MnSeTe (space group P21/c, No. 14), uniaxial [001] strain of +2.4%, laterally clamped
functional: GGA-PBEsol
net magnetization: 0.34 μB/atom

MnRuLa2O6 (space group Fm-3m, No. 225)
functional: TPSS
net magnetization: 0.39 μB/atom

RuAg (space group P-6m2), on the lattice of CoAg
functional: LDA
net magnetization: 0.00 μB/atom

MnCdSeTe (space group Cm, No. 8), ε_[100] = -0.75%, uniaxial
functional: GGA-PBEsol
net magnetization: 0.00 μB/atom